First-principles data

| crystal | symmetry | functional | Fröhlich-model mass m* of valence-band holes [m₀] | electron Fröhlich mass [m₀] |
|---|---|---|---|---|
| tetragonal lanthanum vanadate | - | r²SCAN | 2.4 | 1.3 |
| 1T-hafnium diselenide | - | r²SCAN | 0.65 | 0.66 |
| MgB7 | Imma | r²SCAN | 1.2 | 0.68 |
| AsCsMg | P4/nmm | r²SCAN | 1.1 | 0.46 |
| Ag$_2$Se$_4$SiZn | I-4 | r²SCAN | 0.77 | 0.14 |
| BaO$_8$P$_2$Si | C2/m | r²SCAN | 2.7 | 0.53 |
| ordered W$_{0.875}$Mo$_{0.125}$Se$_2$ | P-6m2 | r²SCAN | 0.85 | 0.72 |
| ordered Ga$_{0.5}$Al$_{0.5}$N | P3m1 | r²SCAN | 1.5 | 0.25 |
| MgZn3O4 | Pmn21 | r²SCAN | 2.6 | 0.26 |
| MgTe | F-43m | r²SCAN | 1.1 | 0.19 |
| ordered Hf$_{0.75}$Zr$_{0.25}$O$_2$ | I-42m | r²SCAN | 1.7 | 1.0 |
| IrAsP | P21/c | r²SCAN | 0.39 | 1.1 |
| Cu2InGaS4 | I-4 | r²SCAN | 1.1 | 0.14 |
| B$_2$Ba$_2$MgS$_6$ | C2/m | r²SCAN | 1.3 | 0.77 |
| barium indium tantalate | Fm-3m | r²SCAN | 2.1 | 3.1 |
| ordered Mg$_{0.75}$Zn$_{0.25}$O | Cm | r²SCAN | 3.5 | 0.33 |
| Cu8GeS6 | Pmn21 | r²SCAN | 1.2 | 0.25 |
| ordered CdTe$_{0.5}$Se$_{0.5}$ | P-4m2 | r²SCAN | 0.49 | 0.091 |
| Sc$_2$Se$_2$Te | Immm | r²SCAN | 0.29 | 0.55 |
| α-tellurium dioxide | P4$_1$2$_1$2 | r²SCAN | 2.5 | 1.1 |
| Al11O15N | P1 | r²SCAN | 4.7 | 0.40 |
| Ag$_2$BeGeS$_4$ | I-4 | r²SCAN | 1.0 | 0.24 |
| boron subarsenide | R-3m | r²SCAN | 0.61 | 0.39 |
| sulvanite-type Cu$_3$NbTe$_4$ | - | r²SCAN | 0.48 | 1.0 |